r2SCAN predicts that NbRuIn2Sn3 [P42/mcm] (remark: the magnetic order is undecided) has a maximum local moment m_max of 0.18 Bohr magnetons, a μ_0M of 0.03 T, an absolute spin polarisation at the Fermi level of 3 % and a min(E_non-FM) − E_FM of 1 meV per magnetic atom.

r2SCAN gives La4O5 [P-3m1] a maximum local moment m_max of 0.43 Bohr magnetons, a μ_0M of 0.00 T, an absolute spin polarisation at the Fermi level of 0.00 % and a min(E_non-FM) − E_FM of -21 meV per magnetic atom.

r2SCAN+U+rVV10 gives Fe2O3 [C2/m] a maximum local moment m_max of 3.95 Bohr magnetons, a μ_0M of 0.54 T and a min(E_non-FM) − E_FM of -278 meV per magnetic atom. In the lab, Fe2O3 (α, corundum, R-3c) shows an ordered moment of 5 μB (for Fe, approximate, neutron diffraction). In the lab, Fe2O3 (γ (maghemite, defect spinel), Fd-3m) shows a saturation magnetisation of 0.511 T.

r2SCAN predicts that Y5Si2 [C2/m] (remark: the magnetic order is undecided) has a maximum local moment m_max of 0.06 Bohr magnetons, a μ_0M of 0.02 T, an absolute spin polarisation at the Fermi level of 17 % and a min(E_non-FM) − E_FM of 2 meV per magnetic atom.